First-principles data

Q: What does r2SCAN-D4//rev-vdW-DF2 give for the sublimation 1/2 Al2(C9H14N2)2(Me)2(s) → AlC10H17N2(g) (C9H14N2 has SMILES CC(C)(C)[N-]Cc1ccc[n-]1) (molecular solid crystallizing in C2/c, primitive cell containing 4 formula units) (remark: the same calculation in rev-vdW-DF2 missed its lab check on differences between like compounds)?
A: The static sublimation energy without vibrational contributions is 194.6 kJ/mol and the sublimation enthalpy at 298 K, estimated as the static lattice energy magnitude minus 2RT is 189.6 kJ/mol.

Task: estimate the r2SCAN-D4//rev-vdW-DF2 result for the sublimation 1/2 Zn2(C7H21N2SSi2)2(Me)2(s) → ZnC8H24N2SSi2(g) (C7H21N2SSi2 has SMILES C[S+]([N-][Si](C)(C)C)[N-][Si](C)(C)C) (molecular solid crystallizing in P21/c, primitive cell containing 4 formula units) (remark: the same calculation in rev-vdW-DF2 missed its lab check on differences between like compounds).
Answer: static sublimation energy without vibrational contributions 112.4 kJ/mol and sublimation enthalpy at 298 K, estimated as the static lattice energy magnitude minus 2RT 107.5 kJ/mol

Task: estimate the PBE0-D4//rev-vdW-DF2 result for solid Fe(C5F5)(C5H5) (C5F5 has SMILES Fc1c(F)c(F)[c-](F)c1F) (molecular crystal, space group P21/m, 2 formula units per primitive cell) (remark: the same calculation in rev-vdW-DF2 missed its lab check on differences between like compounds).
Answer: static sublimation energy without vibrational contributions 67.6 kJ/mol, ΔH_subl at T = 298 K 62.4 kJ/mol and D4 vdW part of the vibrationless sublimation energy 71.5 kJ/mol

Task: estimate the r2SCAN+rVV10//rev-vdW-DF2 result for the sublimation Ga2(NHtBu)2(NMe2)4(s) → Ga2(NHtBu)2(NMe2)4(g) (hypothetical molecular crystal isostructural with its aluminum counterpart, space group P21/c, 2 formula units per primitive cell) (remark: the same calculation in rev-vdW-DF2 missed its lab check on differences between like compounds).
Answer: static sublimation energy without vibrational contributions 146.0 kJ/mol and sublimation enthalpy at 298 K, estimated as the static lattice energy magnitude minus 2RT 141.1 kJ/mol

Q: What does rev-vdW-DF2 give for the sublimation 1/3 Ag3(C5HF6N2)3(s) → AgC5F6HN2(g) (C5HF6N2 has SMILES FC(F)(F)c1cc(C(F)(F)F)[n-]n1) (ordered model of a disordered molecular solid, P1̄ symmetry, primitive-cell Z = 2) (remark: this method missed its lab check on differences between like compounds; this functional's sublimation energies depend on the pseudopotentials)?
A: The static sublimation energy without vibrational contributions is 252.1 kJ/mol and the ΔH_subl at T = 298 K is 244.5 kJ/mol.

Q: What does PBE0-D4//rev-vdW-DF2 give for solid Mg(C13H19N2)2 (C13H19N2 has SMILES CC(C)N=c1cccccc1[N-]C(C)C) (molecular solid crystallizing in P21/c, primitive cell containing 4 formula units) (remark: the same calculation in rev-vdW-DF2 missed its lab check on differences between like compounds)?
A: The static sublimation energy without vibrational contributions is 142.2 kJ/mol, the sublimation enthalpy at 298 K, estimated as the static lattice energy magnitude minus 2RT is 137.2 kJ/mol and the D4 vdW part of the vibrationless sublimation energy is 165.6 kJ/mol.

Q: What does PBE0-D4//rev-vdW-DF2 give for Ru(C₃H₉O₃P)₄H₂(cr) (SMILES code COP(OC)OC for C₃H₉O₃P) (molecular solid crystallizing in P1̄, primitive cell containing 6 formula units) (remark: the same calculation in rev-vdW-DF2 missed its lab check on differences between like compounds)?
A: The static sublimation energy without vibrational contributions is 133.3 kJ/mol, the sublimation enthalpy at 298 K, estimated as the static lattice energy magnitude minus 2RT is 128.3 kJ/mol and the D4 vdW part of the vibrationless sublimation energy is 152.2 kJ/mol.

Q: What does rev-vdW-DF2 give for the sublimation La2(C5H4Me)4(OiPr)2(s) → La2(C5H4Me)4(OiPr)2(g) (hypothetical molecular crystal isostructural with its yttrium counterpart, space group P21/c, 2 formula units per primitive cell) (remark: this method missed its lab check on differences between like compounds; this functional's sublimation energies depend on the pseudopotentials)?
A: The static sublimation energy without vibrational contributions is 173.2 kJ/mol, the sublimation enthalpy at 298 K, estimated as the static lattice energy magnitude minus 2RT is 168.3 kJ/mol, the negative of the intermolecular lattice energy is 178.7 kJ/mol and the energy change on relaxing an isolated molecule from its crystal geometry is -5.4 kJ/mol.

Q: What does rev-vdW-DF2 give for solid Fe(C5H4Cl)(C5H5) (C5H4Cl has SMILES Clc1cc[cH-]c1) (molecular crystal, space group P21/c, 8 formula units per primitive cell, an ordered model of a disordered crystal) (remark: this method missed its lab check on differences between like compounds; this functional's sublimation energies depend on the pseudopotentials)?
A: The static sublimation energy without vibrational contributions is 85.6 kJ/mol, the sublimation enthalpy at 298 K, estimated as the static lattice energy magnitude minus 2RT is 80.7 kJ/mol, the negative of the intermolecular lattice energy is 88.0 kJ/mol and the energy change on relaxing an isolated molecule from its crystal geometry is -2.4 kJ/mol.

Task: estimate the PBE0-D4//rev-vdW-DF2 result for solid Fe(C10H14O2)(CO)3 (C10H14O2 has SMILES CC(=O)OC1=CCC(C)(C)C=C1) (molecular solid crystallizing in P21/c, primitive cell containing 4 formula units) (remark: the same calculation in rev-vdW-DF2 missed its lab check on differences between like compounds).
Answer: static sublimation energy without vibrational contributions 91.0 kJ/mol, sublimation enthalpy at 298 K, estimated as the static lattice energy magnitude minus 2RT 86.0 kJ/mol and D4 vdW part of the vibrationless sublimation energy 98.1 kJ/mol

Q: What does rev-vdW-DF2 give for solid Ga(C4H10NO)(tBu)2 (C4H10NO has SMILES CNCCC[O-]) (molecular crystal, space group Pbcn, 8 formula units per primitive cell) (remark: this method missed its lab check on differences between like compounds; this functional's sublimation energies depend on the pseudopotentials)?
A: The static sublimation energy without vibrational contributions is 120.0 kJ/mol, the sublimation enthalpy at 298 K, estimated as the static lattice energy magnitude minus 2RT is 115.1 kJ/mol, the negative of the intermolecular lattice energy is 132.1 kJ/mol and the energy change on relaxing an isolated molecule from its crystal geometry is -12.1 kJ/mol.

Task: estimate the rev-vdW-DF2 result for solid Cd(C6H12N2)(Me)2 (C6H12N2 has SMILES C1CN2CCN1CC2) (crystal of discrete molecules packed in Pnma, primitive cell of 4 f.u.) (remark: this method missed its lab check on differences between like compounds; this functional's sublimation energies depend on the pseudopotentials).
Answer: static sublimation energy without vibrational contributions 110.6 kJ/mol, ΔH_subl at T = 298 K 105.4 kJ/mol, negative of the intermolecular lattice energy 115.4 kJ/mol and energy change on relaxing an isolated molecule from its crystal geometry -4.8 kJ/mol

Task: estimate the PBE0-D4//rev-vdW-DF2 result for solid Ti(C12H21Si)2 (C12H21Si has SMILES Cc1c(C)c([Si](C)(C)C)[c-](C)c1C) (molecular crystal, space group Cmce, 2 formula units per primitive cell) (remark: the same calculation in rev-vdW-DF2 missed its lab check on differences between like compounds).
Answer: static sublimation energy without vibrational contributions 105.6 kJ/mol, sublimation enthalpy at 298 K, estimated as the static lattice energy magnitude minus 2RT 100.7 kJ/mol and D4 vdW part of the vibrationless sublimation energy 140.1 kJ/mol

Task: estimate the r2SCAN+rVV10//rev-vdW-DF2 result for the sublimation 1/2 Li2(C11H26N3)2(s) → LiC11H26N3(g) (C11H26N3 has SMILES CN(C)CCN(C)CC[N-]C(C)(C)C) (molecular crystal, space group P21/c, 4 formula units per primitive cell, an ordered model of a disordered crystal) (remark: the same calculation in rev-vdW-DF2 missed its lab check on differences between like compounds).
Answer: static sublimation energy without vibrational contributions 146.6 kJ/mol and sublimation enthalpy at 298 K, estimated as the static lattice energy magnitude minus 2RT 141.6 kJ/mol

Task: estimate the r2SCAN-D4//rev-vdW-DF2 result for solid La(thd)3(bipy) (hypothetical molecular crystal isostructural with its dysprosium counterpart, space group P1̄, 2 formula units per primitive cell) (remark: the same calculation in rev-vdW-DF2 missed its lab check on differences between like compounds).
Answer: static sublimation energy without vibrational contributions 192.0 kJ/mol, ΔH_subl at T = 298 K 187.6 kJ/mol and D4 vdW part of the vibrationless sublimation energy 140.8 kJ/mol

Q: What does r2SCAN-D4//rev-vdW-DF2 give for the sublimation 1/2 Ti2(C5Me5)2F6(s) → TiC10F3H15(g) (molecular solid crystallizing in P21/c, primitive cell containing 6 formula units) (remark: the same calculation in rev-vdW-DF2 missed its lab check on differences between like compounds)?
A: The static sublimation energy without vibrational contributions is 101.5 kJ/mol and the sublimation enthalpy at 298 K, estimated as the static lattice energy magnitude minus 2RT is 96.6 kJ/mol.

Q: What does r2SCAN-D4//rev-vdW-DF2 give for solid La(C11H20NO2)3 (C11H20NO2 has SMILES COCCN=C(C)C=C([O-])C(C)(C)C) (hypothetical molecular crystal isostructural with its gadolinium counterpart, space group P21/c, 4 formula units per primitive cell) (remark: the same calculation in rev-vdW-DF2 missed its lab check on differences between like compounds)?
A: The static sublimation energy without vibrational contributions is 145.6 kJ/mol, the sublimation enthalpy at 298 K, estimated as the static lattice energy magnitude minus 2RT is 140.6 kJ/mol and the D4 vdW part of the vibrationless sublimation energy is 110.9 kJ/mol.

Task: estimate the rev-vdW-DF2 result for solid Lu(C9H15O2)3(phen) (C9H15O2 has SMILES CC(C)C(=O)C=C([O-])C(C)C) (hypothetical molecular crystal isostructural with its dysprosium counterpart, space group P21/c, 4 formula units per primitive cell) (remark: this method missed its lab check on differences between like compounds; this functional's sublimation energies depend on the pseudopotentials).
Answer: static sublimation energy without vibrational contributions 197.7 kJ/mol, sublimation enthalpy at 298 K, estimated as the static lattice energy magnitude minus 2RT 192.8 kJ/mol, negative of the intermolecular lattice energy 223.1 kJ/mol and energy change on relaxing an isolated molecule from its crystal geometry -25.4 kJ/mol